{"compound": "Pb8SeS7", "system": "ultrathin sheet", "method": "PBEsol", "remark": "doubtful: the cell and its end members may not have kept one structure", "E_mix (reference: PbSe and PbS sheets of the same type) [meV/atom]": 2.742}